Computed values

formula; space group; theory; result
Pu3CaRb4O8; R-3m; r²SCAN; "magnetisation 0.57 T; spin polarisation at Fermi level 100 %"
VCeNa2F8; P2/m; r²SCAN+U; magnetisation 0.22 T
Np3CrRb3Se8; R-3m; r²SCAN+rVV10; "magnetisation 0.34 T; spin polarisation at Fermi level 100 %"
FeCo3Ca2Sr2O12; Pm; r²SCAN+U; "magnetisation 0.68 T; spin polarisation at Fermi level 98 %"
Cs2LiPa2Se6; C2/m; r²SCAN+rVV10; magnetisation 0.031 T
CeFeH5; Immm; r²SCAN; "magnetisation 0.076 T; spin polarisation at Fermi level 79 %"
VMn2Ru; F-43m; r²SCAN; "magnetisation 0.45 T; spin polarisation at Fermi level 9 %"
AmPdBa2O6; Fm-3m; r²SCAN; "magnetisation 0.40 T; spin polarisation at Fermi level 100 %"